[PBEsol] In2Te, film with its surfaces parallel to the (100) planes, about 9 Å thick, with Tl for the outermost In: mean nearest-neighbour (NN) spacing = 3.001 Å, thickness d from the bottommost to the topmost atom = 7.989 Å, first-neighbor distance from a substitutional site to the film's host atoms = 3.069 Å
[r2SCAN] (11-20) GaHf2N surface (space group R-3m, No. 166), 4.8 Å film: mean nearest-neighbour (NN) spacing = 2.298 Å, slab thickness d between the centres of the outermost atoms = 3.098 Å, separation of the closest pair of atoms = 2.096 Å
[r2SCAN] (101) GaZnHf4 surface (space group P4/mcc, No. 124), 8.1 Å film: mean nearest-neighbour (NN) spacing = 2.734 Å, slab thickness d between the centres of the outermost atoms = 6.577 Å, separation of the closest pair of atoms = 2.519 Å
[r2SCAN] Pt4NiAu (space group P4/mmm), (101) surface, 10.7 Å film: mean nearest-neighbour (NN) spacing = 2.624 Å, slab thickness d between the centres of the outermost atoms = 9.682 Å, separation of the closest pair of atoms = 2.533 Å
[r2SCAN] (110) Sn4Ni2Pd surface (space group C2/m, No. 12), 11.6 Å film: mean nearest-neighbour (NN) spacing = 2.604 Å, slab thickness d between the centres of the outermost atoms = 10.86 Å, separation of the closest pair of atoms = 2.532 Å
[r2SCAN] (100) NiS2 surface (space group Pnnm, No. 58), 18.1 Å film: mean nearest-neighbour (NN) spacing = 2.135 Å, slab thickness d between the centres of the outermost atoms = 17.52 Å, separation of the closest pair of atoms = 2.032 Å
[r2SCAN] (001) Al3NiY surface (space group Pnma, No. 62), 21.1 Å film: mean nearest-neighbour (NN) spacing = 2.512 Å, slab thickness d between the centres of the outermost atoms = 20.50 Å, separation of the closest pair of atoms = 2.297 Å
[r2SCAN] (001) YGe surface (space group I41/amd, No. 141), 10.6 Å film: mean nearest-neighbour (NN) spacing = 2.905 Å, slab thickness d between the centres of the outermost atoms = 8.220 Å, separation of the closest pair of atoms = 2.864 Å
[r2SCAN] (101) MoHfN surface (space group P4/nmm, No. 129), 8.8 Å film: mean nearest-neighbour (NN) spacing = 2.168 Å, slab thickness d between the centres of the outermost atoms = 7.887 Å, separation of the closest pair of atoms = 2.059 Å
[r2SCAN] (11-20) Al3Cu2Ag3 surface (space group P3m1, No. 156), 5.7 Å film: mean nearest-neighbour (NN) spacing = 2.550 Å, slab thickness d between the centres of the outermost atoms = 4.336 Å, separation of the closest pair of atoms = 2.379 Å
[r2SCAN] (110) Co4RuZr5 surface (space group P4/mmm, No. 123), 4.5 Å film: mean nearest-neighbour (NN) spacing = 2.530 Å, slab thickness d between the centres of the outermost atoms = 2.320 Å, separation of the closest pair of atoms = 2.504 Å
[HSE06] (100) Zn3SSe2 surface (space group I-4m2, No. 119), 3.9 Å film: mean nearest-neighbour (NN) spacing = 2.324 Å, slab thickness d between the centres of the outermost atoms = 3.246 Å, separation of the closest pair of atoms = 2.251 Å
[r2SCAN] (110) La3NTeSe surface (space group P21/m, No. 11), 11.4 Å film: mean nearest-neighbour (NN) spacing = 2.641 Å, slab thickness d between the centres of the outermost atoms = 10.97 Å, separation of the closest pair of atoms = 2.112 Å
[r2SCAN] (10-10) Nb2YB6 surface (space group P6/mmm, No. 191), 4.7 Å film: mean nearest-neighbour (NN) spacing = 2.014 Å, slab thickness d between the centres of the outermost atoms = 3.083 Å, separation of the closest pair of atoms = 1.727 Å
[PBEsol] Rh, film with its surfaces parallel to the (001) planes, about 9 Å thick, with Ru for the outermost Rh: mean nearest-neighbour (NN) spacing = 2.611 Å, thickness d from the bottommost to the topmost atom = 7.429 Å, first-neighbor distance from a substitutional site to the film's host atoms = 2.594 Å
[r2SCAN] (110) Cu4Pt5W surface (space group P4/mmm, No. 123), 7.8 Å film: mean nearest-neighbour (NN) spacing = 2.606 Å, slab thickness d between the centres of the outermost atoms = 5.938 Å, separation of the closest pair of atoms = 2.567 Å
[r2SCAN] (010) Ag3Ni2PtO6 surface (space group C2/m, No. 12), 9.0 Å film: mean nearest-neighbour (NN) spacing = 1.975 Å, slab thickness d between the centres of the outermost atoms = 7.434 Å, separation of the closest pair of atoms = 1.906 Å
[r2SCAN] (11-20) PdNb3S6 surface (space group R-3, No. 148), 5.8 Å film: mean nearest-neighbour (NN) spacing = 2.407 Å, slab thickness d between the centres of the outermost atoms = 5.194 Å, separation of the closest pair of atoms = 2.391 Å
[r2SCAN+D3(BJ)] GaSF (space group R3m), sheet, 4 layers: mean nearest-neighbour (NN) spacing = 1.923 Å, thickness d from the bottommost to the topmost atom = 18.39 Å, average interlayer spacing = 5.233 Å
[r2SCAN] (001) W6V5Ti surface (space group Immm, No. 71), 19.5 Å film: mean nearest-neighbour (NN) spacing = 2.632 Å, slab thickness d between the centres of the outermost atoms = 17.42 Å, separation of the closest pair of atoms = 2.587 Å
[r2SCAN] (010) Ni4La3Si2 surface (space group C2/m, No. 12), 6.0 Å film: mean nearest-neighbour (NN) spacing = 2.457 Å, slab thickness d between the centres of the outermost atoms = 4.267 Å, separation of the closest pair of atoms = 2.170 Å
[PBEsol] (11-20) TbKS2 surface (space group R-3m, No. 166), 8.0 Å film: mean nearest-neighbour (NN) spacing = 2.741 Å, slab thickness d between the centres of the outermost atoms = 6.267 Å, separation of the closest pair of atoms = 2.578 Å
[HSE06] (110) Ag2BaSiSe2Te2 surface (space group Fmm2, No. 42), 10.9 Å film: mean nearest-neighbour (NN) spacing = 2.585 Å, slab thickness d between the centres of the outermost atoms = 10.69 Å, separation of the closest pair of atoms = 2.264 Å
[r2SCAN] Rh5AgIn4 (space group P4/mmm), (101) surface, 6.2 Å film: mean nearest-neighbour (NN) spacing = 2.660 Å, slab thickness d between the centres of the outermost atoms = 5.468 Å, separation of the closest pair of atoms = 2.594 Å
[r2SCAN] (10-10) Sn3Pt2Sc3 surface (space group P-62m, No. 189), 6.4 Å film: mean nearest-neighbour (NN) spacing = 2.744 Å, slab thickness d between the centres of the outermost atoms = 4.801 Å, separation of the closest pair of atoms = 2.689 Å
[r2SCAN+rVV10] PbCN2 (space group Pnma, No. 62), two-dimensional crystal, 2 layers: mean nearest-neighbour (NN) spacing = 1.505 Å, thickness d from the bottommost to the topmost atom = 9.101 Å, average interlayer spacing = 5.838 Å
[HSE06] Pb7S5Se2 (space group P-1), (100) surface, 8.2 Å film: mean nearest-neighbour (NN) spacing = 2.734 Å, slab thickness d between the centres of the outermost atoms = 7.623 Å, separation of the closest pair of atoms = 2.611 Å
[r2SCAN+rVV10] SnWS4 (space group Cm, No. 8), two-dimensional crystal, 4 layers: mean nearest-neighbour (NN) spacing = 2.440 Å, thickness d from the bottommost to the topmost atom = 21.12 Å, average interlayer spacing = 5.986 Å
[HSE06] (010) Al2AsSb surface (space group Pmc21, No. 26), 21.7 Å film: mean nearest-neighbour (NN) spacing = 2.517 Å, slab thickness d between the centres of the outermost atoms = 19.81 Å, separation of the closest pair of atoms = 2.469 Å
[HSE06] (100) Sn4PbS5 surface (space group I4, No. 79), 13.7 Å film: mean nearest-neighbour (NN) spacing = 2.619 Å, slab thickness d between the centres of the outermost atoms = 12.61 Å, separation of the closest pair of atoms = 2.447 Å
[r2SCAN] (001) MoTiSi4 surface (space group C2/m, No. 12), 21.2 Å film: mean nearest-neighbour (NN) spacing = 2.469 Å, slab thickness d between the centres of the outermost atoms = 19.71 Å, separation of the closest pair of atoms = 2.388 Å
[r2SCAN] V2Ti2O7 (space group C2/m), (010) surface, 12.8 Å film: mean nearest-neighbour (NN) spacing = 1.836 Å, slab thickness d between the centres of the outermost atoms = 11.97 Å, separation of the closest pair of atoms = 1.781 Å